the aqueous cleavage of the Hf-O bond of Hf(OH)3-OHf(OH)3 (a cluster model of HfO2) by H3PO4 (2 further explicit waters, etchant at 1 mol/L, a path on which the metal first binds the new group) was studied in ωB97M-V/C-PCM//B3LYP-D4 (remark: this method missed its lab check; in ωB97M-V/SMD it lies below a neighboring minimum, so is no barrier from that side; includes the metal's uptake of water; the metal may hold too few waters; forms with a further bridge, which can be much lower, were left out), where its ΔG of TS2 vs. separated reactants (H transfer, 25 °C) equals -89.3 kJ mol⁻¹ and its ΔG(TS4) vs. separated reactants (Hf-O formation, 25 °C) equals -164.5 kJ mol⁻¹.
Pb incorporated on the Si sublattice in zircon (ZrSiO4) was studied in DD-RSH-CAM (remark: spin-orbit coupling matters here, and is left out), where its E(0/2-) - E_VBM equals 5.29 eV and its E_CBM - E(0/2-) equals 2.71 eV.
Sr incorporated on the Sb sublattice in orthorhombic antimony selenide (Pnma) (Wyckoff position 4c, 6-fold coordinated by Se, mean distance 2.95 Å, elemental reservoirs) was studied in rev-vdW-DF2 with HSE06 band edges (remark: not checked against measurements), where its defect formation enthalpy with the Fermi energy at midgap equals -3.42 eV and its preferred defect charge q with the electron chemical potential at mid-gap equals -1 e.
Within PBEsol, the band of the symmetric O-C stretch of CH bonded to two O (mixed with the bend of CH bonded to two O; one mode per cell) at the reacting site after the step O-HfCl3* + HCOOH → O-HfCl2(O2CH)* + HCl (earlier: HfCl4 binds at O-H and loses Cl as HCl) on α-cristobalite SiO2(101) with 4.9 single silanols per nm² (1.6 nm² cell) (remark: not checked against measurements; another conformer than in r2SCAN+rVV10; the product may have lower forms) is found to have an IR intensity per cell with the field normal to the surface of 30 km/mol.
Within HSE06, C incorporated on the Al sublattice next to Zr incorporated on the Al sublattice in alpha-alumina (charge -1, spin 1/2, about C1 symmetry, nucleus: Al with 6 O at 1.81 to 1.97 Å, 2.68 Å from the atom with the most spin) (remark: this charge is never the stable one) is found to have an aluminum-27 nuclear quadrupole coupling eQV_zz/h of -2.91 MHz, a nuclear quadrupole coupling asymmetry η of 0.43, an integrated spin magnetization in the atom's Voronoi volume of 0.013 electrons, a N_s↑ − N_s↓ in the atom's PAW sphere of 0.006 electrons, a local p-channel spin population (PAW-sphere projection) of 0.005 electrons and an integrated d spin density inside the atomic PAW sphere of 0.002 electrons.
Within r²SCAN ΔSCF on r²SCAN+rVV10 geometries, an O atom (bonded to H and O; donating an H bond to O) of intact adsorbed H2O2 on clean monoclinic ZrO2(-111) surface (areal coverage of 0.75 per square nanometer) (remark: not checked against measurements; at best metastable, as a reacted form is lower; less sure, as electrons probably drifted into a level that the hole pulls down) is found to have an O 1s core-level shift with respect to O bound to H and another O in gaseous H2O2 of -2.74 eV and a core-hole screening contribution to the O 1s binding-energy shift relative to O bonded to H and O in gaseous H2O2 of -2.57 eV.
Re incorporated on the Al sublattice in magnesium aluminate spinel (Fd-3m) was studied in r²SCAN with HSE06 band edges (remark: spin-orbit coupling matters here, and is left out; less sure for a partly filled d or f shell; the host's gap may be too narrow), where its E(2+/+) - E_VBM equals 1.74 eV, its E_CBM - E(2+/+) equals 5.44 eV, its E(+/0) - E_VBM equals 4.64 eV, its E_CBM - E(+/0) equals 2.55 eV, its E(0/-) - E_VBM equals 5.76 eV and its E_CBM - E(0/-) equals 1.42 eV.
Within PBE0-D3(BJ)//ωB97X-D3(BJ), the gas-phase ligand exchange InF3 + Si(CH3)3(N(CH3)2) → In(N(CH3)2)F2 + SiF(CH3)3 (remark: not checked against measurements) is found to have an enthalpy of activation at 298 K (singlet pathway, from separated reactants) of -58.4 kJ mol⁻¹.
Within r²SCAN on r²SCAN+rVV10 geometries, one CO molecule in GeSe2 (amorphous) (one amorphous cell, at the diffusion path's bottleneck, nearest atom 2.15 Å from its center in the gas-free matrix, minimum penetrant–matrix distance C–Se 3.03 Å) (remark: not checked against measurements; a learned potential made the glass) is found to have a permeation barrier (highest point on the lowest-barrier path through the glass, relative to the free gas) of 0.63 eV and a diffusion barrier (highest point on the lowest-barrier path through the glass, relative to the lowest-energy site) of 0.69 eV.
An O atom (neighbours Ga at 1.90 Å (which has 4 O), Zn at 1.94 Å (4 O), Ga at 2.13 Å (5 O), Ga at 2.30 Å (4 O); 2.84 Å from the defect) at an O vacancy with one H 2.7 Å away (charge 0; as H on metal; the missing O was bonded to 1 In, 1 Ga and 2 Zn; the metals nearest to the vacant site are Ga at 1.7 Å, In at 2.0 Å, Zn at 2.8 Å, Zn at 3.0 Å and Zn at 3.0 Å) in amorphous In-Ga-Zn-O (In:Ga:Zn = 3:1:2) was studied in HSE06 on r²SCAN geometries (remark: not checked against measurements; a learned potential made the glass; it may ionize in a larger cell; this form is never the stable one in HSE06), where its ¹⁷O a_iso equals -33.3 MHz, its smallest-magnitude ¹⁷O A-tensor principal component equals -22.4 MHz, its ¹⁷O hyperfine tensor eigenvalue of second-largest magnitude equals -22.5 MHz and its ¹⁷O hyperfine tensor eigenvalue of greatest magnitude equals -55.1 MHz.
Ga on the As site next to Si incorporated on the As sublattice in gallium arsenide (GaAs) (charge +1, spin 1, about Cs symmetry, nucleus: As with 4 Ga at 2.43 to 2.47 Å, 4.11 Å from the atom with the most spin, mean of 2 alike) was studied in r²SCAN on HSE06 geometries (remark: the ground state is unsure), where its ⁷⁵As NQCC equals 17.8 MHz and its integrated spin magnetization in the atom's Voronoi volume equals 0.050 electrons.
Within HSE06, a C dangling bond (backed by three Si, a C adatom over a second-layer C) with added Cl near the interface of SiO2 on the polar faces of 4H-SiC (a-SiO2, 0.4 Å from interface 1 with the Si-terminated (0001) face of 4H-SiC) (remark: one site in one model; the site was built around H, so may be tight; a lower structure may be missing; not checked against measurements) is found to have a ΔE_r for passivation at E_F = (E_c + E_v)/2 of 4H-SiC (atoms exchanged with Cl2 molecules, negative = exothermic) of -0.63 eV and a ΔE_pass for HCl → 1/2 H2 passivation (exothermic < 0), E_F at midgap of 4H-SiC of 0.35 eV.
Within DLPNO-CCSD(T)/CBS//B3LYP-D4 plus ωB97M-V/SMD solvation, the transformation of In(NH2)2(NH3)(NHIn(NH2)2(NH3)) into InCl(NH2)2(NH3) and In(NH2)3(NH3) by reaction with HCl under aqueous conditions (pure water as a continuum only, non-dissociated solutes at 1 mol/L) (remark: checked against only a few measurements) is found to have a Gibbs free energy change for the reaction at 25 °C of -119.4 kJ mol⁻¹.
Within r²SCAN, the Ti→Mg substitution at the coincident-site-lattice interface of C54 TiSi2(001) and cubic 3C-SiC(111) (Si-terminated) (substituting on the most compressed Ti site, one solute atom per 0.59 nm², matched at 3:7 surface cells, rotated by 10.7°, SiC strained by 1.6% and 1%, with a the shortest axis and c the longest) (remark: not checked against measurements; an idealized interface, with no sites tried inside the SiC) is found to have a segregation energy E_seg (zero: solute substituting in bulk TiSi2, negative: bound) of -0.46 eV.
A Ga atom (bonded to 4 O; 3.74 Å from the defect) at an O vacancy (charge 0; the missing O was bonded to 3 Ga; nearest metals Ga at 1.6 Å, Ga at 1.6 Å, Ga at 2.7 Å, Ga at 3.1 Å and Ga at 3.6 Å) in a-Ga2O3 was studied in LAK on r²SCAN geometries (remark: such values missed their lab check; a learned potential made the glass), where its ⁷¹Ga quadrupolar coupling constant C_Q equals -10.1 MHz.
A Zn atom (neighbours O at 1.94, 1.94, 1.96 and 2.06 Å; nearest metal Ga at 2.91 Å; 4.58 Å from the defect) at an O vacancy holding one H (charge 0; as H on metal; the missing O was bonded to 1 Ga and 3 Zn; nearest metals Zn at 1.9 Å, Zn at 2.1 Å, Ga at 2.1 Å, Zn at 3.0 Å and Ga at 3.3 Å) in amorphous Ga-Zn oxide (Ga:Zn = 1:1) was studied in HSE06 on r²SCAN geometries (remark: a learned potential made the glass; the structure isn't a minimum in HSE06; it may ionize in a larger cell; this form is never the stable one in HSE06), where its N_s↑ − N_s↓ in the atom's PAW sphere equals 0.008 electrons, its l = 1 projected spin population in the atom's PAW augmentation sphere equals 0.001 electrons and its d contribution to the atomic spin moment inside the PAW sphere equals 0.001 electrons.
Within optB88-vdW//rev-vdW-DF2, CO_ads → C_ads + O_ads on Ru(0001) (F precoverage = 11.8 nm⁻²) (supercell area of 1.02 nm²) (remark: the same calculation in rev-vdW-DF2 missed its lab check on clean surfaces' barriers; the barrier may be far too high, as the path may not begin at the reactant's lowest pose) is found to have a transition-state energy relative to the adsorbed reactant of 3.78 eV, a reverse barrier referenced to the products adsorbed separately of 1.89 eV, a transition-state energy referenced to the vapor-phase reactant of 2.36 eV and a TS energy shift, covered minus clean surface, gas-referenced of 2.22 eV.
the reaction Ni(CH2CHCH2)(Cp)* → Ni(CH2CCH2)(Cp)* + H* on Ni-terminated δ-Ni2Si(100) (axes b < a < c) precovered with 2.9 N(CH3)2 per nm² (supercell area of 1.05 nm²) was studied in RPBE//rev-vdW-DF2 (remark: the layer rearranges into a higher form than its reference, and a lower one may exist; it binds differently on the clean surface), where its TS energy shift, covered minus clean surface, gas-referenced equals 2.38 eV.
Within harmonic transition-state theory on rev-vdW-DF2, the surface reaction MoBr(ads) → Mo(ads) + Br(ads) on hexagonal MoSi2(10-11) with Si termination (remark: this method missed its lab check on barriers; no saddle, and the path may rise further) is found to have a lg(k_fwd/s⁻¹) at 200 °C of 4.7, a lg(k_fwd/s⁻¹) at 300 °C of 6.1 and a lg(k_fwd/s⁻¹) at 400 °C of 7.1.
a single Os adatom on a MoSe2 monolayer was studied in transition-state theory on r²SCAN+rVV10 (remark: this method missed its lab check on barriers; the adatom is metastable, as it's lower once it enters or rearranges the surface; assumes that the spin changes freely along the path), where its adatom hop rate per path along the easy diffusion direction at 25 °C equals 2.4e-08 s⁻¹, its adatom hop rate per path along the easy diffusion direction at 100 °C equals 0.00038 s⁻¹, its adatom hop rate per path along the easy diffusion direction at 250 °C equals 23 s⁻¹ and its adatom hop rate per path along the easy diffusion direction at 400 °C equals 10000 s⁻¹.
Within r²SCAN on r²SCAN+rVV10 geometries, the reaction Zn-O + H2O → Zn-OH + H-O of one molecule with one Zn-O bond in ZnSnO3 (amorphous) (one representative bond of length 1.99 Å between the attacked Zn (bound to 4 O) and the departing O (bound to 4 Zn, at 90°, 109° and 113° to the bond)) (remark: barely checked against measurements; a learned potential made the glass; other bonds change too; probably about 0.2 eV too low, to judge by coupled cluster on molecules; the search is unsure in glasses with a metal; the energy may include a settling of the glass) is found to have a transition state energy E_TS (referenced to the free gas and pristine glass) of 1.91 eV.
An added F atom (bonded to 1 Si at 1.59 Å; 2.0 Å into the amorphous SiO2 from the interface) at a Si dangling bond (backed by two O and one Si) with added F (charge 0; 1.7 Å into the amorphous SiO2 from the interface) in a stack of SiO2 on (110) silicon was studied in HSE06 ΔSCF (remark: atoms' shifts narrowly missed their lab check; one small model of the interface), where its F 1s peak position in binding energy (zero at the Si VBM, one-point experimental calibration) equals 685.45 eV.
V_N + F near the Al2O3/GaN(0001) interface (Ga-face GaN(0001)/Al2O3, interface no. 1, 1.5 Å on the GaN side) was studied in HISS (remark: one site in one model; the defect moves or rebonds away from this site; includes a wider rearrangement of the stack; a lower state of another sort isn't counted; not checked against measurements), where its binding energy (BE) relative to gas-phase atomic F (E_F − E_VBM = 0 in GaN, positive means bound) equals 2.18 eV.
Within PBEsol + harmonic transition-state theory on rescaled r²SCAN geometries and vibrations, interstitial O (O(i)) diffusion in hexagonal tantalum diboride (TaB2) (P6/mmm) (along the fastest axis, parallel to the (001) plane, H2O and H2 partial pressures of 1 bar each, dilute-solution approximation, compound formation neglected) (remark: not checked against measurements; the real crystal is probably full of vacancies, unlike this ideal one; a lower path may have been missed) is found to have a common logarithm of the permeability coefficient in atoms per metre per second at 100 °C of -47.2, a common logarithm of the permeability coefficient in atoms per metre per second at 400 °C of -17.3 and a common logarithm of the permeability coefficient in atoms per metre per second at 800 °C of -3.3.